crystal  symmetry  system  method  remark  result
Ca2PtPdSn4  Amm2  neutral Pt vacancy, 32-atom cell  optB86b-vdW  -  D(E) averaged from about 0.4 eV below to about 0.4 eV above EF 0.387 states/eV per atom
Au4AgCu2Sn5  P3m1  Ga substituting for Au (site 2 of 4), 1 in 12  PBEsol  -  D(E) averaged from about 0.4 eV below to about 0.4 eV above EF 0.383 states/eV per atom
Zn4Pt3Rh  No. 123  Mg_Zn, 1/16 substitution  r2SCAN+SOC  -  D(E) averaged from about 0.4 eV below to about 0.4 eV above EF 0.231 states/eV per atom
Ni4AgIn  F-43m  -  AM05  not the ground state; doubtful  D(E) averaged from about 0.4 eV below to about 0.4 eV above EF 1.077 states/eV per atom
Y2NiPd7P4  C2/m  far pair  PBEsol  -  D(E) averaged from about 0.4 eV below to about 0.4 eV above EF 0.439 states/eV per atom; pair interaction energy E_int (negative values indicate attraction) -0.066 eV
GaCu3Hf2  No. 69  Ag_Cu (site 1 of 2), x_Ag = 5.56%  PBEsol  doubtful: the cells may differ in a second way, such as a distortion that only some of them made, so their differences needn't come from the stated change  D(E) averaged from about 0.4 eV below to about 0.4 eV above EF 0.654 states/eV per atom
Fe8Ta3Mg  No. 156  Va_Ta[0] (next to 12 Fe, 1 Mg and 3 Ta), 36-atom supercell  PBEsol  doubtful: the cells may be in different spin or electronic states, so their differences needn't come from the stated change  D(E) averaged from about 0.4 eV below to about 0.4 eV above EF 1.083 states/eV per atom; spin polarisation near the Fermi level -2.77 %; total magnetic moment per cell 26.78 μ_B; maximum local spin moment 1.473 μ_B
Nb2C  No. 164  Mn_Nb, 1/18 substitution  r2SCAN+rVV10  -  D(E) averaged from about 0.4 eV below to about 0.4 eV above EF 0.409 states/eV per atom; spin polarisation near the Fermi level 1.35 %; maximum local spin moment 3.034 μ_B